Crystal  Space group  Functional  Result
ZrIrZn  Cmcm  r2SCAN  electronic DOS at the Fermi energy 0.37 per eV per atom
InY6Si2Se3  No. 12  r2SCAN+rVV10  mean imaginary dielectric constant ε₂ due to interband transitions at wavelengths of 800 to 2500 nm 21
YbTl  Pm-3m  r2SCAN  interband ε_2 at 0.5 eV 58; interband ε_2 at 0.75 eV 59; interband ε_2 at 1 eV 41; interband ε_2 at 1.25 eV 21; interband ε_2 at 1.5 eV 17; interband ε_2 at 2 eV 18
SnMg2CaCl8  No. 10  r2SCAN+rVV10  electron band mass 2.10 m_0